Computed values

Crystal  Symmetry  Functional  States at the Fermi level per eV per atom of its element (Ti 3d)  States at the Fermi level per eV per atom of its element (Fe 3d)  States at the Fermi level per eV per atom of its element (As 4s)  States at the Fermi level per eV per atom of its element (As 4p)
Ti3Fe5As4  Pm, monoclinic  r2SCAN  0.69  0.48  0.007  0.058